Simulation summary

With r²SCAN, we obtain for a (111)-oriented surface of vacancy-ordered double perovskite cesium hexachlorostannate(IV) (Fm$\bar{3}$m) (17.9 Å film) a surface energy of 0.08 J m⁻².
Calculations on Y$_{2}$TaNbO$_{8}$ (P1) with DFT-LDA (remark: doubtful: it includes the strain energy of another functional's geometry) yield an alloy formation enthalpy from the P21 parent compounds YNbO$_{4}$ and YTaO$_{4}$ of -0.037 meV/atom.
With GGA-PBEsol, we obtain for Sc substituting for Sr in SrCuSb (P63/mmc) (25% Sc) a DOS near E$_{F}$ (about ±0.4 eV) of 0.325 states/eV per atom.
When TiSi2 (Fddd) is measured, the work function is 3.95 eV. With DFT-LDA, we obtain for the (010) surface of C54 TiSi2 (Fddd) (4.1 Å film) an E$_{vac}$ − E$_{F}$ of 4.66 eV.
With MACE-MPA-0 (machine-learned potential), we obtain for S substituting for C (site 2 of 2) in Si4CGe3 (Pm) (1 in 4) a substitutional energy of -1.59 eV.
With GGA-PBEsol, we obtain for CoNiSi$_{4}$ (R$\bar{3}$m) an a of 3.777 Å, a lattice parameter c of 18.55 Å, a volumetric mass density of 4.999 g/cm3, an average nearest-neighbour interatomic distance of 2.296 Å and a shortest interatomic distance d$_{min}$ of 2.282 Å.
Calculations on a (001) thin film of lead difluoride (about 8 Å thick) with DFT-LDA yield an E$_{vac}$ − E$_{VBM}$ of 6.73 eV.
Calculations on a neutral Ge monovacancy in TiPtGe (I$\bar{4}$m2) (under +0.8% of biaxial strain in the (001) plane (on the ordered crystal's own axes), 24-atom cell, from the pure elements) with SevenNet-l3i5+D3(BJ) (machine-learned potential) yield an E$_{f}$ of 2.77 eV.